DFT results

α-cristobalite SiO2(101) with 4.9 single Si-OH groups per nm², etch step (*O)2Si(OH)2 + H2O(g) + H2O(g) → (*O)Si(OH)3 + *OH + H2O(g) (H2O breaking the Si-O back bond, with a second H2O as the proton's relay; once the site has reacted with 1 H2O), 1.63 nm² cell
functional: r2SCAN+rVV10
Bader charge of the reacting Si atom at the transition state: 3.35 e

amorphous Si3N4 with 4.3 NH2 and 4.3 NH per 100 Å² of surface, reaction CHO2* + H2O → HCOOH + OH* at a full inhibitor layer of HCOOH (bound by HCOOH + NH2* → CHO2* + NH3; 4.3 per nm²), 1.16 nm² cell
functional: r2SCAN+rVV10
remark: one patch of a glass that a learned potential made; the slab has a lower form
Bader charge of the reacting Si atom at the transition state: 3.27 e
Bader charge of the reacting H atom at the transition state: 0.65 e